Calculated properties

An In atom (bonded to 5 O; 2.61 Å from the defect) at interstitial H (charge +1; as a hydroxyl; nearest metals Zn at 2.5 Å, In at 2.6 Å, Zn at 2.6 Å, Ga at 2.7 Å and Zn at 2.9 Å) in amorphous InGaZnO4 of low density (5.53 g/cm³) was studied in r2SCAN (remark: not checked against measurements; a learned potential made the glass; the structure isn't a minimum in HSE06; includes a lasting rearrangement of the glass; without the cell's charged background, about 0.2 eV higher per unit of positive charge; with the core hole its sign may differ), where its initial-state indium 1s core-electron binding energy minus its mean value in the film without defects equals 0.05 eV and its In 1s binding energy shift without final-state effects, relative to the same atom in the absence of the defect equals 0.19 eV. Within r2SCAN, an In atom (bonded to 5 O; 3.22 Å from the defect) at an O vacancy holding one H (charge -1; as H on metal; the missing O was bonded to 2 In and 1 Zn; nearest metals In at 1.6 Å, In at 2.1 Å, In at 2.2 Å, Zn at 2.6 Å and Zn at 3.1 Å) in amorphous mixed oxide of indium, gallium and zinc in the atomic proportions 3:1:1 (remark: not checked against measurements; a learned potential made the glass; it may ionize in a larger cell; metals trap two of the electrons, and in HSE06 such forms are almost never as stable as charge +1; without the cell's charged background, about 0.2 eV higher per unit of positive charge; with the core hole its sign may differ) is found to have an initial-state indium 1s core-electron binding energy minus its mean value in the film without defects of 0.31 eV and an In 1s binding energy shift without final-state effects, relative to the same atom in the absence of the defect of -0.15 eV. Within r2SCAN, an In atom (with a share of the trapped electrons; neighbours O at 2.15, 2.21, 2.32, 2.44 and 2.62 Å; nearest metal Ga at 2.66 Å; 1.79 Å from the defect) at an O vacancy (charge 0; the missing O was bonded to 3 In and 1 Ga; nearest metals Ga at 1.5 Å, In at 1.8 Å, In at 2.4 Å, In at 3.3 Å and Ga at 3.3 Å) in amorphous In-Ga oxide (In:Ga = 3:1) (remark: not checked against measurements; a learned potential made the glass; with the core hole its sign may differ) is found to have an initial-state indium 1s core-electron binding energy minus its mean value in the film without defects of 0.47 eV and an In 1s binding energy shift without final-state effects, relative to the same atom in the absence of the defect of 0.39 eV. Within r2SCAN, an In atom (bonded to 5 O; to 4 O without the defect; 3.20 Å from the defect) at an O vacancy (charge +2; the missing O was bonded to 3 In; nearest metals In at 2.3 Å, In at 2.5 Å, In at 3.0 Å, In at 3.2 Å and In at 3.5 Å) in amorphous mixed oxide of indium, gallium and zinc in the atomic proportions 10:1:1 (remark: not checked against measurements; a learned potential made the glass; without the cell's charged background, about 0.2 eV higher per unit of positive charge; with the core hole its sign may differ) is found to have an initial-state indium 1s core-electron binding energy minus its mean value in the film without defects of -0.17 eV and an In 1s binding energy shift without final-state effects, relative to the same atom in the absence of the defect of -0.09 eV. An In atom (bonded to 4 O; to 5 O without the defect; 3.87 Å from the defect) at an O vacancy (charge 0; the missing O was bonded to 1 In and 2 Ga; nearest metals Ga at 1.5 Å, Ga at 1.6 Å, In at 2.3 Å, In at 3.5 Å and Ga at 3.6 Å) in amorphous In-Ga-O with In:Ga = 1:1 was studied in r2SCAN (remark: not checked against measurements; a learned potential made the glass; includes a lasting rearrangement of the glass; with the core hole its sign may differ), where its initial-state indium 1s core-electron binding energy minus its mean value in the film without defects equals 0.28 eV and its In 1s binding energy shift without final-state effects, relative to the same atom in the absence of the defect equals -0.06 eV. Within r2SCAN, an In atom (bonded to 6 O; 3.40 Å from the defect) at an O vacancy holding two H (charge 0; as two H on metals; the missing O was bonded to 4 In; nearest metals In at 1.8 Å, In at 2.4 Å, In at 2.5 Å, In at 3.1 Å and In at 3.7 Å) in amorphous In2O3 (a-In2O3) (remark: not checked against measurements; a learned potential made the glass; with the core hole its sign may differ) is found to have an initial-state indium 1s core-electron binding energy minus its mean value in the film without defects of -0.64 eV and an In 1s binding energy shift without final-state effects, relative to the same atom in the absence of the defect of -0.04 eV. Within r2SCAN, an In atom (bonded to 5 O; to 6 O without the defect; 3.45 Å from the defect) at interstitial H (charge +1; as a hydroxyl; nearest metals Zn at 2.3 Å, Zn at 2.6 Å, In at 2.6 Å, In at 2.6 Å and Ga at 2.8 Å) in amorphous mixed oxide of indium, gallium and zinc in the atomic proportions 5:1:3 (remark: not checked against measurements; a learned potential made the glass; without the cell's charged background, about 0.2 eV higher per unit of positive charge; with the core hole its sign may differ) is found to have an initial-state indium 1s core-electron binding energy minus its mean value in the film without defects of 0.28 eV and an In 1s binding energy shift without final-state effects, relative to the same atom in the absence of the defect of -0.04 eV. An In atom (bonded to 4 O and 1 H; to 5 O without the defect; 2.41 Å from the defect) at an O vacancy holding one H (charge +1; as H on metal; the missing O was bonded to 3 In and 1 Zn; nearest metals Zn at 1.9 Å, In at 2.1 Å, In at 2.5 Å, In at 2.6 Å and Zn at 3.5 Å) in amorphous mixed oxide of indium, gallium and zinc in the atomic proportions 2:1:1 was studied in r2SCAN (remark: not checked against measurements; a learned potential made the glass; without the cell's charged background, about 0.2 eV higher per unit of positive charge; with the core hole its sign may differ), where its initial-state indium 1s core-electron binding energy minus its mean value in the film without defects equals 0.55 eV and its In 1s binding energy shift without final-state effects, relative to the same atom in the absence of the defect equals 0.45 eV. An In atom (bonded to 5 O and 1 H; to 6 O without the defect; 1.90 Å from the defect) at interstitial H (charge -1; as H on metal; nearest metals Ga at 1.7 Å, In at 1.9 Å, Zn at 2.2 Å, Ga at 3.0 Å and In at 3.4 Å) in amorphous mixed oxide of indium, gallium and zinc in the atomic proportions 3:1:2 was studied in r2SCAN (remark: not checked against measurements; a learned potential made the glass; the structure isn't a minimum in HSE06; usually not the lowest form at this charge; without the cell's charged background, about 0.2 eV higher per unit of positive charge; with the core hole its sign may differ), where its initial-state indium 1s core-electron binding energy minus its mean value in the film without defects equals -0.12 eV and its In 1s binding energy shift without final-state effects, relative to the same atom in the absence of the defect equals 0.11 eV. An In atom (bonded to 6 O; 3.73 Å from the defect) at an O vacancy holding one H (charge -1; as H on metal; the missing O was bonded to 2 In and 1 Zn; nearest metals In at 1.6 Å, In at 1.8 Å, Zn at 2.3 Å, In at 3.2 Å and In at 3.3 Å) in amorphous In-Zn-O with In:Zn = 1:1 was studied in r2SCAN (remark: not checked against measurements; a learned potential made the glass; the structure isn't a minimum in HSE06; it may ionize in a larger cell; metals trap two of the electrons, and in HSE06 such forms are almost never as stable as charge +1; without the cell's charged background, about 0.2 eV higher per unit of positive charge; with the core hole its sign may differ), where its initial-state indium 1s core-electron binding energy minus its mean value in the film without defects equals -0.01 eV and its In 1s binding energy shift without final-state effects, relative to the same atom in the absence of the defect equals 0.28 eV. Within r2SCAN, an In atom (bonded to 5 O; 3.55 Å from the defect) at an O vacancy holding two H (charge +2; as one H on metal and a hydroxyl; the missing O was bonded to 2 In, 1 Ga and 1 Zn; nearest metals In at 1.6 Å, Ga at 2.4 Å, In at 2.5 Å, Zn at 2.8 Å and In at 3.7 Å) in amorphous mixed oxide of indium, gallium and zinc in the atomic proportions 4:1:1 (remark: not checked against measurements; a learned potential made the glass; without the cell's charged background, about 0.2 eV higher per unit of positive charge; with the core hole its sign may differ) is found to have an initial-state indium 1s core-electron binding energy minus its mean value in the film without defects of 0.06 eV and an In 1s binding energy shift without final-state effects, relative to the same atom in the absence of the defect of -0.01 eV. An In atom (bonded to 6 O; 3.59 Å from the defect) at an O vacancy (charge 0; the missing O was bonded to 4 In; nearest metals In at 1.9 Å, In at 2.1 Å, In at 2.2 Å, In at 2.6 Å and In at 3.6 Å) in amorphous In-Ga oxide (In:Ga = 2:1) was studied in r2SCAN (remark: not checked against measurements; a learned potential made the glass; it may ionize in a larger cell; with the core hole its sign may differ), where its initial-state indium 1s core-electron binding energy minus its mean value in the film without defects equals -0.34 eV and its In 1s binding energy shift without final-state effects, relative to the same atom in the absence of the defect equals -0.06 eV. Within r2SCAN, an In atom (neighbours O at 2.02, 2.13, 2.17, 2.26 and 2.31 Å; H at 1.92 Å; nearest metal Ga at 3.10 Å; 1.92 Å from the defect) at an O vacancy holding one H (charge +1; as H on metal; the missing O was bonded to 3 In and 1 Zn; nearest metals In at 2.1 Å, In at 2.3 Å, Zn at 2.3 Å, In at 2.4 Å and Zn at 3.2 Å) in amorphous In-Ga-Zn oxide (In:Ga:Zn = 4:2:3) (remark: not checked against measurements; a learned potential made the glass; without the cell's charged background, about 0.2 eV higher per unit of positive charge; with the core hole its sign may differ) is found to have an initial-state indium 1s core-electron binding energy minus its mean value in the film without defects of 0.06 eV and an In 1s binding energy shift without final-state effects, relative to the same atom in the absence of the defect of 0.37 eV. Within r2SCAN, an In atom (bonded to 6 O; 2.73 Å from the defect) at interstitial H (charge -1; as a hydroxyl; nearest metals Zn at 2.4 Å, Zn at 2.6 Å, In at 2.7 Å, In at 2.7 Å and Zn at 2.8 Å) in amorphous In-Ga-Zn oxide (In:Ga:Zn = 2:1:3) (remark: not checked against measurements; a learned potential made the glass; it may ionize in a larger cell; metals trap two of the electrons, and in HSE06 such forms are almost never as stable as charge +1; includes a lasting rearrangement of the glass; without the cell's charged background, about 0.2 eV higher per unit of positive charge; with the core hole its sign may differ) is found to have an initial-state indium 1s core-electron binding energy minus its mean value in the film without defects of -0.29 eV and an In 1s binding energy shift without final-state effects, relative to the same atom in the absence of the defect of -0.05 eV. An In atom (bonded to 5 O; 3.47 Å from the defect) at an O vacancy holding one H (charge +1; as H on metal; the missing O was bonded to 1 In and 2 Zn; nearest metals Zn at 1.8 Å, Zn at 1.9 Å, In at 2.8 Å, Zn at 2.8 Å and Zn at 3.3 Å) in amorphous mixed oxide of indium, gallium and zinc in the atomic proportions 1:1:2 was studied in r2SCAN (remark: not checked against measurements; a learned potential made the glass; without the cell's charged background, about 0.2 eV higher per unit of positive charge; with the core hole its sign may differ), where its initial-state indium 1s core-electron binding energy minus its mean value in the film without defects equals 0.22 eV and its In 1s binding energy shift without final-state effects, relative to the same atom in the absence of the defect equals 0.14 eV. An In atom (bonded to 6 O; 3.79 Å from the defect) at interstitial H (charge -1; as a hydroxyl; nearest metals Zn at 2.5 Å, In at 2.6 Å, Ga at 2.6 Å, Zn at 2.6 Å and Zn at 2.7 Å) in amorphous mixed oxide of indium, gallium and zinc in the atomic proportions 2:1:2 was studied in r2SCAN (remark: not checked against measurements; a learned potential made the glass; it may ionize in a larger cell; metals trap two of the electrons, and in HSE06 such forms are almost never as stable as charge +1; without the cell's charged background, about 0.2 eV higher per unit of positive charge; with the core hole its sign may differ), where its initial-state indium 1s core-electron binding energy minus its mean value in the film without defects equals 0.27 eV and its In 1s binding energy shift without final-state effects, relative to the same atom in the absence of the defect equals -0.08 eV.